Formula, Case, Functional, Remark, Initial-state O 1s binding energy relative to the average for oxygen in the defect-free film [eV], Initial-state O 1s core-level binding energy shift relative to the same atom in the defect-free structure [eV]
In2O3 with an amorphous structure, "O atom (bonded to 4 In; 3.49 Å from the defect) at interstitial H (charge -1; as H on metal; nearest metals In at 1.9 Å, In at 2.8 Å, In at 2.8 Å, In at 3.1 Å and In at 3.5 Å)", DFT (r2SCAN), "not checked against measurements; a learned potential made the glass; usually not the lowest form at this charge; without the cell's charged background, about 0.2 eV higher per unit of positive charge; with the core hole its sign may differ", 0.18, -0.05
amorphous InGaO_x (In/Ga = 2/1), "O atom (bonded to 2 In and 2 Ga; 2.84 Å from the defect) at an O vacancy holding one H (charge -1; as H on metal; the missing O was bonded to 3 In and 1 Ga; nearest metals In at 1.9 Å, Ga at 2.1 Å, In at 2.1 Å, In at 2.6 Å and In at 3.3 Å)", DFT (r2SCAN), "not checked against measurements; a learned potential made the glass; the structure isn't a minimum in HSE06; it may ionize in a larger cell; metals trap two of the electrons, and in HSE06 such forms are almost never as stable as charge +1; without the cell's charged background, about 0.2 eV higher per unit of positive charge; with the core hole its sign may differ", 0.65, -0.24